Simulation summary

| formula | space group | case | method | remark | ΔE_f [eV] |
|---|---|---|---|---|---|
| TaBiCa2O6 | R-3 | neutral O self-interstitial, 30-atom host supercell, chemical potentials taken from the elemental phases | optB88-vdW | doubtful: it includes the strain energy of another functional's geometry | 0.1 |